When the band of the Si-H stretch of SiH3 bonded to O (the higher in wavenumber of 2 such; 2 modes per cell) at the reacting site after the step O-H* + SiH3(NiPr2) → O-SiH3* + HNiPr2 on OH-terminated amorphous SiO2 (4.1 OH nm⁻²) (supercell cross-section 1.5 nm²) is calculated with r²SCAN+rVV10 (remark: such values missed their lab check in r2SCAN+rVV10; one small patch, and a learned potential made the glass; the product may have lower forms), the harmonic vibrational frequency of the band's lowest mode is 2239 1/cm, the highest harmonic frequency in the band is 2273 1/cm, the harmonic frequency ω seen with the IR field perpendicular to the surface plane is 2271 1/cm and the harmonic vibrational frequency (E ∥ surface) is 2240 1/cm.
We ran r²SCAN+rVV10 on the band of the bend of OH bonded to Si (mixed with the motion of the slab's own bonds; 9 modes per cell) on Si(111) with each topmost Si atom capped by a single OH group (supercell cross-section 1.2 nm²) (remark: an idealized termination) and found that its harmonic vibrational frequency of the band's lowest mode is 905 1/cm and its highest harmonic frequency in the band is 943 1/cm.